Calculated properties

PBEsol run on orthorhombic In6As5Sb [No. 25] finished: softest optical mode frequency at q = 0 (negative if unstable) = 35.21 cm-1, orientation-averaged phonon thermal conductivity at 300 K = 11.57 W/m·K, average lattice thermal conductivity of the isotopically pure crystal at 300 K = 11.59 W/m·K
HISS run on orthorhombic Tl2H2I3Br [No. 42], (001) in-plane biaxial strain of -1% finished: softest optical mode frequency at q = 0 (negative if unstable) = -26.89 cm-1
LDA run on monoclinic PdGeS4 [No. 10], pressure: 2 GPa finished: softest optical mode frequency at q = 0 (negative if unstable) = 120.9 cm-1
HSE06 run on monoclinic MgSr5S6 [No. 12], uniaxial strain ε = -2.4% along [010] finished: softest optical mode frequency at q = 0 (negative if unstable) = 90.64 cm-1
r2SCAN run on Mg3Hf2TiIr3Al3 [Imm2], +1.5% biaxial strain in the (001) plane, other dimensions held finished: softest optical mode frequency at q = 0 (negative if unstable) = 78.41 cm-1, mean high-frequency relative permittivity = 17.71, directionally averaged long-wavelength refractive index = 4.208
HSE06 run on tetragonal WTi2 [No. 139] finished: softest optical mode frequency at q = 0 (negative if unstable) = 161.5 cm-1
r2SCAN run on trigonal Ta2LuK3O8 [No. 164], at the lattice parameters of K3LuV2O8 finished: softest optical mode frequency at q = 0 (negative if unstable) = -51.98 cm-1, mean high-frequency relative permittivity = 3.160, directionally averaged long-wavelength refractive index = 1.778, birefringence n∥ − n⊥ relative to the optic axis = 0.058
MACE-MPA-0 (machine-learned potential) run on MgFeNi2C [P4/mmm], -1.5% uniaxial strain along [100] finished: softest optical mode frequency at q = 0 (negative if unstable) = 100.2 cm-1
PET-OMAD-S (machine-learned potential) run on Cd3MgS2Te2 [R3m] finished: softest optical mode frequency at q = 0 (negative if unstable) = 24.52 cm-1, orientation-averaged phonon thermal conductivity at 300 K = 2.647 W/m·K, in-plane (⊥ c) lattice thermal conductivity at 300 K = 3.257 W/m·K, c-axis component of the lattice thermal conductivity tensor at 300 K = 1.427 W/m·K, average lattice thermal conductivity of the isotopically pure crystal at 300 K = 2.695 W/m·K
r2SCAN run on tetragonal Al3P2As [No. 119], pressure: 1 GPa finished: softest optical mode frequency at q = 0 (negative if unstable) = 115.9 cm-1, orientation-averaged phonon thermal conductivity at 300 K = 56.36 W/m·K, in-plane (⊥ c) lattice thermal conductivity at 300 K = 64.08 W/m·K, average lattice thermal conductivity of the isotopically pure crystal at 300 K = 56.36 W/m·K
PBEsol run on rhombohedral NiPdBaSi [No. 160] finished: softest optical mode frequency at q = 0 (negative if unstable) = 60.00 cm-1, phonon-induced electrical resistivity parallel to the basal plane at 300 K = 13.04 μΩ·cm, ρph(300 K) along c = 107.2 μΩ·cm, electron-phonon mass enhancement parameter λ = 0.465, electronic mean free path at T = 300 K = 5.865 nm
PBEsol run on trigonal Zn2PdNi2Ca [No. 164] finished: softest optical mode frequency at q = 0 (negative if unstable) = 90.27 cm-1
vdW-DF2 run on tetragonal Ga5CoLa [No. 123] finished: softest optical mode frequency at q = 0 (negative if unstable) = 67.80 cm-1
HSE06 run on tetragonal Ru2Si [No. 139], at the lattice parameters of Pt2Si finished: softest optical mode frequency at q = 0 (negative if unstable) = 113.6 cm-1
PBEsol run on C15 NbCr2 [Fd-3m], +1% biaxial strain in the (001) plane finished: softest optical mode frequency at q = 0 (negative if unstable) = 190.3 cm-1
SevenNet-l3i5 (machine-learned potential) run on tetragonal Ni2TaSi3 [No. 115] finished: softest optical mode frequency at q = 0 (negative if unstable) = 128.0 cm-1